DFT results

[r2SCAN+rVV10] SiOCH, modeled as methylated amorphous SiO2 with 2.8 Si-CH3 and 1.4 OH per nm², reaction O-H* + Ru(C6H6)(chd) → O-Ru(chd)(C6H6·H)* (Ru(C6H6)(chd) = (benzene)(1,3-cyclohexadiene)ruthenium), 1.45 nm² cell (remark: one patch of a glass that a learned potential made; the slab may have a lower form): Bader net atomic charge of the reacting O at the saddle point = -1.45 e, Bader net atomic charge of the reacting H at the saddle point = 0.42 e, Bader net atomic charge of the reacting Ru at the saddle point = 0.79 e, Bader net atomic charge of the reacting C at the saddle point = -0.14 e
[scalar-relativistic MP2] aluminum–antimony neutral-atom pair in isolation, lowest electronic state found, relative to the separate atoms (remark: not checked against measurements): interaction energy at a separation of 0.6 Å = 736.2 eV, interaction energy at a separation of 0.7 Å = 456.2 eV, interaction energy at a separation of 0.8 Å = 279.8 eV, interaction energy at a separation of 0.9 Å = 172.3 eV, interaction energy at a separation of 1 Å = 108.8 eV, interaction energy at a separation of 1.1 Å = 70.75 eV
[GGA-PBEsol] cluster of 6 Cu atoms on Al(111), lowest form found, unreacted with the surface (remark: the same calculation in r2SCAN+rVV10 missed its lab check): cluster binding energy per atom vs. separated adatoms on the surface (positive = bound) = 0.53 eV, E_(N−1) + E1 − EN (adsorbed clusters and isolated adatom) = 0.70 eV, formation energy per metal atom (reference: bulk metal) = 0.39 eV, binding energy per atom relative to free atoms (positive = bound) = 3.69 eV, E_4 + E_2 − EN (adsorbed clusters, N the total number of atoms) = 0.93 eV, E_3 + E_3 − EN (adsorbed clusters, N the total number of atoms) = 0.83 eV
[r2SCAN on r2SCAN+rVV10 geometries] amorphous hydrogenated silicon carbide (a-SiC:H) containing 42 at.% hydrogen (Si40C44H60 model), reaction Si-C + H2 → Si-H + H-C of one molecule with one Si-C bond, at one 2.1 Å bond picked for a low product, with the attacked Si bonded to 4 C, and the leaving C to 4 Si at angles of 98°, 109° and 128° to the bond (remark: the same calculation in r2SCAN+rVV10 missed its lab check on reaction energies; the glass is a bond-switching model): ΔEr with respect to the isolated gas molecule and the empty glass host (exothermic if < 0) = -0.78 eV
[HSE06 on r2SCAN geometries] In-Ga-O in the amorphous phase (In:Ga at. ratio 1:1), In atom (with a share of the trapped electrons; neighbours O at 2.15, 2.19, 2.20, 2.20 and 2.50 Å; nearest metal In at 2.78 Å; 3.6 Å from the defect) at interstitial H (charge -1; as a hydroxyl; nearest metals Ga at 2.5 Å, In at 2.7 Å, Ga at 2.8 Å, In at 3.1 Å and Ga at 3.3 Å) (remark: such values missed their lab check, which had only other elements; a learned potential made the glass; it may ionize in a larger cell; metals trap two of the electrons, and in HSE06 such forms are almost never as stable as charge +1; includes a lasting rearrangement of the glass): nuclear quadrupole interaction constant C_Q(¹¹⁵In) = 235 MHz, electric field gradient asymmetry parameter = 0.77
[r2SCAN+rVV10] cluster of 5 Co atoms on the bare GaN(10-10) surface, lowest heaped or upright form: shortest Co-Co bond length in the cluster = 2.24 Å, closest contact with a surface N atom = 1.93 Å, Q_Bader of the cluster = 1.04 e, cluster-projected net spin moment, Hirshfeld scheme = 10.6 Bohr magnetons, cluster/support interaction energy with the isolated cluster kept at its adsorbed geometry (positive for attraction) = 8.16 eV
[ωB97X-D3(BJ)] gaseous CH2OMe⁻, singlet, rearranged, anion of: methoxymethyl radical: O partial atomic charge (Hirshfeld) = -0.60 e
[PBE0-D3(BJ)//ωB97X-D3(BJ)] the gas-phase dissociation CF3CH=CHCF3 → CF3CHCHCF2 + F, parent molecule: (E)-1,1,1,4,4,4-hexafluoro-2-butene (remark: not checked against measurements): BDE at 0 K = 4.55 eV